{"formula": "ZnNi₂Si₂", "sg": "#139", "xc": "HISS", "calculated energy band gap [eV]": 0.00}
{"formula": "Sr₂TeBr₂", "sg": "#164", "xc": "DD-RSH-CAM", "calculated energy band gap [eV]": 4.57}